First-principles data

CrHMnO$_{4}$ (#6) by r2SCAN meta-GGA => D$_{calc}$ 4.87 g cm⁻³, energy relative to competing phases 12 meV per atom, cohesive energy (E$_{coh}$) 4.87 eV/atom
Cl$_{6}$Cs$_{2}$CuIn (#166) by r²SCAN+rVV10 => D$_{calc}$ 4.05 g cm⁻³, energy relative to competing phases 14 meV per atom, cohesive energy (E$_{coh}$) 3.34 eV/atom
NaOH·2H$_{2}$O (#25) by r²SCAN+rVV10 => D$_{calc}$ 1.66 g cm⁻³, cohesive energy (E$_{coh}$) 3.57 eV/atom
Co$_{3}$Sc$_{2}$Si (#194), spin-restricted by r2SCAN meta-GGA => D$_{calc}$ 6.14 g cm⁻³, cohesive energy (E$_{coh}$) 4.96 eV/atom, DOS at the Fermi level 0.723 per eV per atom
MgN$_{2}$Zn$_{2}$ (#164) by r²SCAN+rVV10 => D$_{calc}$ 5.65 g cm⁻³, cohesive energy (E$_{coh}$) 3.32 eV/atom
Cl$_{3}$CrK (#19) by r²SCAN+U => D$_{calc}$ 2.65 g cm⁻³, energy relative to competing phases -13 meV per atom
Cl$_{2}$Pb$_{2}$Se (#164) by r²SCAN+rVV10 => D$_{calc}$ 6.38 g cm⁻³, energy relative to competing phases 62 meV per atom, cohesive energy (E$_{coh}$) 3.39 eV/atom
Mg$_{4}$Ni$_{6}$PSi (#166) by r2SCAN meta-GGA => D$_{calc}$ 5.51 g cm⁻³, energy relative to competing phases -9 meV per atom, cohesive energy (E$_{coh}$) 4.04 eV/atom, DOS at the Fermi level 0.28 per eV per atom
thallium cadmium fluoride (#140) by DFT (PBE) => D$_{calc}$ 6.96 g cm⁻³, energy relative to competing phases -27 meV per atom, cohesive energy (E$_{coh}$) 3.27 eV/atom; vs experimental value: TlCdF3 (perovskite (cubic), Pm-3m): density = 7.309 g/cm³ (298 K, X-ray)
Ba3NiS5 (I4/mcm) by r2SCAN meta-GGA => D$_{calc}$ 4.37 g cm⁻³, energy relative to competing phases 139 meV per atom, cohesive energy (E$_{coh}$) 4.46 eV/atom, DOS at the Fermi level 0.62 per eV per atom
K$_{2}$NiP$_{2}$ (#63) by DFT (PBE) => D$_{calc}$ 2.63 g cm⁻³, cohesive energy (E$_{coh}$) 3.18 eV/atom
AcBr$_{7}$Sn$_{2}$ (#11) by r²SCAN+rVV10 => D$_{calc}$ 5.46 g cm⁻³, energy relative to competing phases 57 meV per atom, cohesive energy (E$_{coh}$) 3.51 eV/atom
manganese(II) fluoride (#60) by r2SCAN meta-GGA => D$_{calc}$ 4.03 g cm⁻³, energy relative to competing phases -212 meV per atom, cohesive energy (E$_{coh}$) 4.56 eV/atom; vs experimental value: density = 3.99 g/cm³ (orthorhombic high-pressure phase (II), X-ray density, X-ray diffraction); MnF2 (P42/mnm): cohesive energy = 4.44 eV per atom (heats of formation)
CeHSe (#194) by DFT (PBE) => D$_{calc}$ 6.58 g cm⁻³, energy relative to competing phases -112 meV per atom, cohesive energy (E$_{coh}$) 4.45 eV/atom, DOS at the Fermi level 2.61 per eV per atom
barium iodide (#164) by r²SCAN+rVV10 => D$_{calc}$ 4.23 g cm⁻³, cohesive energy (E$_{coh}$) 3.70 eV/atom; vs experimental value: BaI2 (Pnma): density = 5.15 g/cm³ (printed as specific gravity), cohesive energy = 236.3 kcal/mol
CsSbZn (#129) by DFT (PBE) => D$_{calc}$ 5.05 g cm⁻³, energy relative to competing phases 50 meV per atom, cohesive energy (E$_{coh}$) 1.85 eV/atom, DOS at the Fermi level 0.18 per eV per atom
NaCo8S8 (Fm-3m) by r2SCAN meta-GGA => D$_{calc}$ 4.05 g cm⁻³, energy relative to competing phases 91 meV per atom, cohesive energy (E$_{coh}$) 4.15 eV/atom
N$_{2}$NaV (#122) by DFT (PBE) => D$_{calc}$ 3.06 g cm⁻³, cohesive energy (E$_{coh}$) 4.98 eV/atom
Cl$_{3}$MgSeTi (#11) by r²SCAN+U+rVV10 => D$_{calc}$ 3.13 g cm⁻³, energy relative to competing phases 17 meV per atom
cubic Laves phase Os$_{2}$Th by r2SCAN meta-GGA => D$_{calc}$ 17.86 g cm⁻³, cohesive energy (E$_{coh}$) 7.64 eV/atom, DOS at the Fermi level 0.766 per eV per atom
ThSbSe (P4/nmm) by r²SCAN+rVV10 => D$_{calc}$ 9.02 g cm⁻³, energy relative to competing phases 26 meV per atom, cohesive energy (E$_{coh}$) 5.42 eV/atom, DOS at the Fermi level 0.43 per eV per atom
GaGeNSr$_{2}$ (#11) by r2SCAN meta-GGA => D$_{calc}$ 4.72 g cm⁻³, energy relative to competing phases -57 meV per atom, cohesive energy (E$_{coh}$) 3.83 eV/atom
HfK$_{2}$O$_{3}$ (#193) by r2SCAN meta-GGA => D$_{calc}$ 5.58 g cm⁻³, energy relative to competing phases -25 meV per atom, cohesive energy (E$_{coh}$) 5.49 eV/atom
CuGaITe (#156) by r²SCAN+rVV10 => D$_{calc}$ 5.69 g cm⁻³, energy relative to competing phases 72 meV per atom, cohesive energy (E$_{coh}$) 3.08 eV/atom